DFT results

With RPBE, we obtain for substitutional Ru (on Ti) at the (131) twin interface in Strukturbericht C54 TiSi2 (coverage of 1.37 solute atoms per nm², with c the longest axis and a the shortest) (remark: not checked against measurements) a segregation energy from the same sort of site in bulk TiSi2 (negative if bound) (most stable site) of -0.27 eV.